Calculated properties

| crystal | case | functional | remark | Ga 2p chemical shift in binding energy, referenced to the average of all Ga sites in the defect-free film [eV] |
|---|---|---|---|---|
| InGaZnO$_{4}$ (amorphous, low density, 5.53 g/cm³) | Ga atom (neighbours O at 1.82, 1.86, 1.90 and 1.91 Å; nearest metal In at 3.03 Å), no defects, quench #4 | LAK ΔSCF on r²SCAN geometries | not checked against measurements; a learned potential made the glass | 0.24 |